Crystal; Symmetry; System; Functional; Remark; Result
cubic CoNiCuSi; F-43m; -; DFT-r2SCAN; -; cell parameter a 5.560 angstrom
cubic Mn2CoAl; F-43m; point defect Mg_{Al}, 1 out of 8; DFT-r2SCAN; doubtful: the run may have ended in a false, metastable or unconverged electronic or spin state; "cell parameter a 5.918 angstrom; average nearest-neighbor distance at the 8-coordinate dopant site 2.607 angstrom; change in average atomic volume 0.583 %"
monoclinic ordered SnS1.25Se0.25Te0.5; Pm; -; r2SCAN+D3(BJ); -; "cell parameter a 6.540 angstrom; unit-cell parameter b 3.778 angstrom; length of lattice vector c 12.46 angstrom"
tetragonal Pd5CdP; P4/mmm; -; DFT-r2SCAN; -; "cell parameter a 3.935 angstrom; length of lattice vector c 6.996 angstrom"
tetragonal TiNb7; I4/mmm; -; DFT-r2SCAN; -; "cell parameter a 4.660 angstrom; length of lattice vector c 13.18 angstrom; density 8.099 g/cm3; mean nearest-neighbor separation 2.834 angstrom; minimum nearest-neighbour distance 2.825 angstrom"
monoclinic Pt7Ag5; P2/m; -; DFT-r2SCAN; -; "cell parameter a 6.304 angstrom; unit-cell parameter b 4.002 angstrom; length of lattice vector c 7.984 angstrom"
NiAs-type MgTe; -; -; DFT-r2SCAN; -; "cell parameter a 4.207 angstrom; length of lattice vector c 6.850 angstrom"
MgGa; P-1; Cd substituting for Ga, 1 in 16; DFT-r2SCAN; -; "cell parameter a 5.525 angstrom; unit-cell parameter b 7.919 angstrom; length of lattice vector c 7.981 angstrom; average nearest-neighbor distance at the 10-coordinate dopant site 2.926 angstrom; change in average atomic volume 1.086 %"
tetragonal WMo2Al; P4_2/mmc; -; DFT-r2SCAN; -; "cell parameter a 4.933 angstrom; length of lattice vector c 4.999 angstrom"
orthorhombic CaLaCuSe2Te; Cmcm; point defect As_{Te}, 1 out of 6; DFT-r2SCAN; -; "cell parameter a 4.143 angstrom; unit-cell parameter b 13.62 angstrom; length of lattice vector c 11.71 angstrom; average nearest-neighbor distance at the 2-coordinate dopant site 2.407 angstrom; change in average atomic volume -1.341 %"
A15 Nb3Te; -; point defect S_{Te}, 1 out of 16; DFT-r2SCAN; -; "cell parameter a 5.257 angstrom; average nearest-neighbor distance at the 12-coordinate dopant site 2.882 angstrom; change in average atomic volume -0.611 %"
tetragonal Sc3Pt2In; P4/mmm; -; DFT-r2SCAN; -; "cell parameter a 3.324 angstrom; length of lattice vector c 10.52 angstrom; density 9.142 g/cm3; mean nearest-neighbor separation 2.873 angstrom; minimum nearest-neighbour distance 2.808 angstrom"
tetragonal Sr8Bi4OF2; I4/mmm; -; DFT-r2SCAN; -; "cell parameter a 4.981 angstrom; length of lattice vector c 36.37 angstrom"
trigonal RbInMo2O8; P-3m1; point defect N_{O} (1-fold site), 1 out of 24; DFT-r2SCAN; -; "cell parameter a 5.862 angstrom; length of lattice vector c 7.597 angstrom; average distance from the impurity site to its closest neighbour 1.791 angstrom; change in average atomic volume 0.254 %"
hexagonal Ti4InSnC2; P-6m2; point defect Mg_{In}, 1 out of 4; DFT-r2SCAN; -; "cell parameter a 3.143 angstrom; length of lattice vector c 14.00 angstrom; average nearest-neighbor distance at the 12-coordinate dopant site 3.092 angstrom; change in average atomic volume 0.138 %"
orthorhombic Sr2Ni4Ga3Sn; C222; point defect Zn_{Ni} (site 2 of 3), 1 out of 12; DFT-r2SCAN; -; "cell parameter a 6.108 angstrom; unit-cell parameter b 6.141 angstrom; length of lattice vector c 9.895 angstrom; average nearest-neighbor distance at the 4-coordinate dopant site 2.525 angstrom; change in average atomic volume 1.195 %"
monoclinic Nb6Si5; C2/c; point defect Ta_{Nb} (8-fold site), 1 out of 24; DFT-r2SCAN; -; "cell parameter a 9.473 angstrom; unit-cell parameter b 16.78 angstrom; length of lattice vector c 5.199 angstrom; average nearest-neighbor distance at the 8-coordinate dopant site 2.632 angstrom; change in average atomic volume -0.037 %"
monoclinic Al2Ti2GeO9; C2/m; point defect P_{O} (site 3 of 7), 1 out of 18; DFT-r2SCAN; -; "cell parameter a 15.10 angstrom; unit-cell parameter b 5.583 angstrom; length of lattice vector c 7.803 angstrom; average nearest-neighbor distance at the 2-coordinate dopant site 2.320 angstrom; change in average atomic volume 9.004 %"
La2CoRhO6; R-3; -; DFT-r2SCAN; -; "cell parameter a 5.624 angstrom; length of lattice vector c 13.28 angstrom; density 7.339 g/cm3; mean nearest-neighbor separation 2.080 angstrom; minimum nearest-neighbour distance 2.001 angstrom"
orthorhombic ordered In0.25Ga0.5Al0.25As; Amm2; point defect Zn_{Al}, 1 out of 4; DFT-r2SCAN; -; "cell parameter a 4.075 angstrom; unit-cell parameter b 8.173 angstrom; length of lattice vector c 11.58 angstrom; average nearest-neighbor distance at the 4-coordinate dopant site 2.468 angstrom; change in average atomic volume -0.302 %"
Mg3Cd2HgTe6; P3m1; Bi substituting for Hg, 1 in 4; DFT-r2SCAN; -; "cell parameter a 4.631 angstrom; length of lattice vector c 22.67 angstrom; average nearest-neighbor distance at the 4-coordinate dopant site 3.081 angstrom; change in average atomic volume 1.557 %"
trigonal Bi5SbTe9; P3m1; point defect Zr_{Bi} (site 4 of 5), 1 out of 15; r2SCAN+D3(BJ); -; "cell parameter a 4.371 angstrom; length of lattice vector c 31.22 angstrom; average nearest-neighbor distance at the 6-coordinate dopant site 2.962 angstrom; change in average atomic volume -0.617 %"
trigonal Hf3ZrTaS10; P3m1; vanadium substitutional on hafnium (site 2 of 3), 1 out of 9; rVV10; -; "cell parameter a 3.606 angstrom; length of lattice vector c 29.19 angstrom; average nearest-neighbor distance at the 6-coordinate dopant site 2.453 angstrom; change in average atomic volume -1.372 %"
rhombohedral TiTa2VC3; R3m; point defect B_{C} (next to 3 Ta and 3 V), 1 out of 12; DFT-r2SCAN; -; "cell parameter a 3.087 angstrom; length of lattice vector c 29.57 angstrom; average nearest-neighbor distance at the 6-coordinate dopant site 2.192 angstrom; change in average atomic volume 0.636 %"